Computed values

r²SCAN on HSE06 geometries gives the Zr_Al-Vac_Al associate in wurtzite AlN (charge 0, spin 1, about Cs symmetry, nucleus: Zr with 5 N at 1.95 to 2.57 Å, part of the defect, 4.27 Å from the atom with the most spin) (remark: the sign means little, as η is near 1) a quadrupole coupling eQVzz/h of ⁹¹Zr of -37.5 MHz.
DD-PBE0 on HSE06 geometries predicts that the Mg_Hf-Si_Hf associate in ordered Hf0.5Zr0.5O2 (space group No. 7) (polar orthorhombic phase, Hf and Zr in alternate (001) planes, charge -1, spin 1/2, about C1 symmetry, nucleus: Zr with 7 O at 2.10 to 2.22 Å, 2.15 Å from the atom with the most spin) (remark: this charge is never the stable one; the sign means little, as η is near 1) has a quadrupole coupling eQVzz/h of ⁹¹Zr of -18.7 MHz.
HSE06 gives Sr on Zr's site next to a vacancy of O in monoclinic ZrO2 (space group P21/c) (charge +1, spin 1/2, on the O site with 3 Zr at a mean 2.09 Å, about C1 symmetry, nucleus: Zr with 7 O at 2.02 to 2.38 Å, 2.34 Å from the atom with the most spin) (remark: this charge is never the stable one) a quadrupole coupling eQVzz/h of ⁹¹Zr of -35.8 MHz, a field-gradient asymmetry η of 0.71, a net spin on the atom (in its Voronoi cell) of -0.010 electrons, a net s spin on the atom (in its PAW sphere) of -0.003 electrons and a net d spin on the atom (in its PAW sphere) of -0.008 electrons.
HSE06 gives the Zr_La-O_i associate in A-La2O3 (charge 0, spin 1/2, about Cs symmetry, nucleus: Zr with 5 O at 2.01 to 2.13 Å, part of the defect, 3.33 Å from the atom with the most spin) (remark: this charge is never the stable one) a quadrupole coupling eQVzz/h of ⁹¹Zr of 56.4 MHz, a field-gradient asymmetry η of 0.15, a net spin on the atom (in its Voronoi cell) of 0.000 electrons, a net p spin on the atom (in its PAW sphere) of 0.001 electrons and a net d spin on the atom (in its PAW sphere) of -0.003 electrons.
HSE06 predicts that the Zr_In-F_i associate in bixbyite In2O3 (charge +1, spin 1/2, on the In site with 6 O at a mean 2.19 Å, about C1 symmetry, nucleus: Zr with 6 O at 2.08 to 2.19 Å and 1 F at 2.09 Å, part of the defect, 2.14 Å from the atom with the most spin) (remark: a lower, rearranged state exists) has a quadrupole coupling eQVzz/h of ⁹¹Zr of 27.4 MHz, a field-gradient asymmetry η of 0.71, a net spin on the atom (in its Voronoi cell) of -0.012 electrons, a net s spin on the atom (in its PAW sphere) of -0.002 electrons, a net p spin on the atom (in its PAW sphere) of -0.001 electrons and a net d spin on the atom (in its PAW sphere) of -0.010 electrons.